Formula	Space group	System	lab value	Functional	Remark	Result
In₇GaSe₆S₂	Pm	chlorine on the sulfur site (site 2 of 2), 1 of 4 replaced	-	HSE06+D3(BJ)	-	theoretical widest gap in the density of states around EF 1.053 eV; theoretical energy gap between occupied and unoccupied states 0.000 eV
MnCoPdAu₆	Cm	-	-	rVV10	-	total magnetic moment per atom 0.67 Bohr magnetons per atom
rutile SnO₂	P4₂/mnm	lithium on the tin site, 1 of 8 replaced	undoped SnO2 (P42/mnm): band gap = 3.5 eV (approximate)	DD-r²SCANH	doubtful	theoretical widest gap in the density of states around EF 1.426 eV; net spin magnetic moment per cell 3 μB; largest local spin magnetic moment μ_spin 0.438 μB
(100) VRh₂ surface	Pnma	film 10.3 angstroms in thickness	-	r²SCAN	-	near-Fermi-level density of states (DOS, window half-width ≈ 0.2 eV) 0.941 states/eV per atom
YTaN2O	Pmc21	(010) surface, 6.1 Å film	-	r²SCAN+D3(BJ)	-	ionisation energy 5.33 eV
ZrWCoSi₂	I-4m2	-	-	r²SCAN	-	near-Fermi-level density of states (DOS, window half-width ≈ 0.4 eV) 0.608 states/eV per atom; degree of spin polarisation around EF -14.97 %; largest local spin magnetic moment μ_spin 1.563 μB
BaPtZn₄	Pmma	neutral zinc vacancy (site 2 of 3), 24-site supercell	-	r²SCAN	-	mean outward displacement of first-shell atoms from the defect site 0.064 Å; maximum host-atom displacement 0.403 Å
Ga2Al3As3Sb2	Imm2	(100) surface, 8.3 Å film	-	HSE06	-	E_surf 0.65 J/m2
(110) SrLaCoH₆ surface	F-43m	film 5.1 angstroms in thickness	-	PBEsol	-	total magnetic moment per atom 0.06 Bohr magnetons per atom
Mg₂SeS	Fmm2	-	-	HSE06	-	Debye temperature derived from elastic moduli 230.9 K
Cu₆Al	R-3m	-	-	HISS	-	theoretical energy gap 0.00 eV
(101) EuFe₂P₂ surface	I4/mmm	film 3.5 angstroms in thickness	-	HSEsol	-	total magnetic moment per atom 2.51 Bohr magnetons per atom
Ti₁₃Si₃	Pmm2	arsenic on the silicon site (site 3 of 3), 1 of 6 replaced	-	WC	-	near-Fermi-level density of states (DOS, window half-width ≈ 0.4 eV) 1.164 states/eV per atom
Si₄C₃Ge	Pmn2₁	neutral silicon vacancy (next to 3 C and 1 Ge), vs. pure elements, 32 atoms/cell	-	HSE06	doubtful: it includes the strain energy of another functional's geometry	formation energy E_f 0.61 eV
NiCu₃	C2/m	neutral oxygen at an interstitial site, 32-atom supercell, Ni-rich conditions	-	HSE06	doubtful: it includes the strain energy of another functional's geometry	formation energy E_f 0.54 eV
BaCaZnP₂	Cmc2₁	-	-	HSE12s+SOC	-	theoretical min. direct gap 1.355 eV
ZrS₂I₂	C2/m	neutral zirconium vacancy, vs. pure elements, 30 atoms/cell	-	MACE-MPA-0+D3(BJ) (machine-learned potential)	-	formation energy E_f 6.00 eV
PdPbF₆	R-3m	nickel on the palladium site, 1 of 4 replaced	-	r²SCAN	-	unit-cell edge length a 7.257 Å; lattice parameter c 6.915 Å; mean dopant-site bond length (CN = 6) 1.779 Å; ΔV/V (per-atom volumes) -1.807 %
NiCuSn₄	P4/mmm	indium on the tin site, 1 of 16 replaced	-	SOGGA	doubtful: it includes the strain energy of another functional's geometry	substitutional energy -0.02 eV
LaY₂PS₂	P1	-	-	r²SCAN	-	formation energy -2.22 eV per atom
CoPt₄	I4/m	-	-	HSE06	-	near-Fermi-level density of states (DOS, window half-width ≈ 0.2 eV) 0.425 states/eV per atom; degree of spin polarisation around EF -39.06 %; largest local spin magnetic moment μ_spin 2.467 μB
Na₂ThAs₂	P-3m1	-	-	PBEsol	-	average volume per atom 25.8 Å^3/atom
AgZnGa	I4mm	indium on the zinc site, 1 of 9 replaced	-	LDA	doubtful: it includes the strain energy of another functional's geometry	substitutional energy 0.53 eV
Sb2AsS2	C2/m	Al substituting for S (3-fold site), 12.5% Al	-	LDA	-	near-Fermi-level density of states (DOS, window half-width ≈ 0.4 eV) 0.241 states/eV per atom
ZrSnS₂Te₂	Pm	two-dimensional (2D) nanosheet, 2L	-	r²SCAN	doubtful	WF 5.60 eV
Hf₂PdCu	P4/mmm	molybdenum on the hafnium site, 1 of 16 replaced	-	GAM	doubtful: it includes the strain energy of another functional's geometry	substitutional energy 1.53 eV
Zn₂In₂S₅	R3m	two-dimensional (2D) nanosheet, 2L	bulk Zn2In2S5 (IIIa, R3m): band gap = 2.7 eV (300 K, direct, E perpendicular to c, absorption)	HSE06+D3(BJ)	-	theoretical energy gap 0.00 eV
InAl2Sb3	Imm2	-	-	PBEsol	-	theoretical min. direct gap 0.799 eV
α-FeSi₂	-	beryllium on the iron site, 1 of 8 replaced	-	HSE06	-	near-Fermi-level density of states (DOS, window half-width ≈ 0.4 eV) 0.233 states/eV per atom
Tl₄C₂Se₅S	P1	-	-	r²SCAN	-	average Se nearest-neighbor distance 1.870 Å
LaRh₂Zn₅	Immm	-	-	PBEsol	-	near-Fermi-level density of states (DOS, window half-width ≈ 0.2 eV) 0.440 states/eV per atom; isotropic shear modulus μ (Hill approximation) 25.12 GPa; polycrystalline Young's modulus (Hill) 69.00 GPa; Poisson's ratio (Hill) 0.373; speed of sound (longitudinal, polycrystalline) 3.885 km/s; vt (polycrystal) 1.747 km/s
(0001) Ti₃In₂ surface	R-3m	film 9.8 angstroms in thickness	-	r²SCAN	-	near-Fermi-level density of states (DOS, window half-width ≈ 0.2 eV) 0.872 states/eV per atom; degree of spin polarisation around EF 9.39 %; largest local spin magnetic moment μ_spin 0.948 μB